Simulation summary

Within r2SCAN+D3(BJ), CsRbYInO₄ in P2/m, monoclinic is found to have a mean electron effective mass of 0.34 m_e. Within MACE-MPA-0 (machine-learned potential), LaPdGa₂Si in I4mm, tetragonal is found to have a formation energy of -0.76 eV/atom. CdCN₂ in R-3m, rhombohedral (-0.5% biaxial strain parallel to (0001)) was studied in hybrid DFT (HSE06), where its computed band gap equals 3.62 eV. Within DFT-PBEsol, TiZrAg in I4mm, tetragonal is found to have a volume of 18.6 Å³/atom. HfZr3Au2 in P4mm was studied in hybrid DFT (HSE06), where its elastic constant C33 equals 173.9 GPa, its elastic constant C44 equals 76.42 GPa, its Poisson's ratio (Hill average) equals 0.307, its longitudinal speed of sound in a polycrystal equals 4.303 km/s, its transverse speed of sound in a polycrystal equals 2.271 km/s and its elastic Debye temperature equals 274.1 K. BaSrZn₂SiSn in P3m1, trigonal was studied in DFT-PBEsol (remark: without LO-TO splitting), where its highest zone-center phonon frequency equals 244 cm-1. ZrPt₂Cu in I4/mmm, tetragonal was studied in TM, where its volume equals 15.4 Å³/atom. Within SCAN+rVV10, TiSn2Se6 in C2/m is found to have a density of states within about 0.2 eV of the Fermi level of 0.127 states/eV per atom. Sc4GaN5 in Immm was studied in DFT (r2SCAN), where its formation energy equals -1.76 eV/atom. Within r2SCAN+SOC, Y3Au2Ga in P4/mmm (+0.75% uniaxial strain along [100]) is found to have a density of states within about 0.2 eV of the Fermi level of 0.524 states/eV per atom, an energy relative to the unstrained cell of 0.385 meV/atom and a uniaxial stress, positive in tension of 0.528 GPa. Pt5Ag3 in Cmmm was studied in DFT (r2SCAN), where its lowest optical phonon at the zone centre (negative if imaginary) equals 74.75 cm⁻¹. Within DFT (r2SCAN), WAs₂ in C2/m, monoclinic ((001) plane strained biaxially by +1%, remaining dimensions unchanged) is found to have a density of states within about 0.2 eV of the Fermi level of 0.385 states/eV per atom, an energy relative to the unstrained cell of 3.779 meV/atom and a mean in-plane stress, positive in tension of 3.369 GPa. Within BLYP, Y₃Au₂Si in P4/mmm, tetragonal is found to have a formation energy of -0.79 eV/atom. Within DFT (r2SCAN), CdAl2O4 in Pnma (remark: without LO-TO splitting) is found to have a highest zone-center phonon frequency of 770 cm-1. Within PBEsol+D3(BJ), Al₂InGa₂As₅ in Cm, monoclinic is found to have a formation energy of -0.27 eV/atom. GeSi₈C in R3m, rhombohedral (+1.5% biaxial strain parallel to (10-10)) was studied in HSE12s, where its volume equals 18.7 Å³/atom.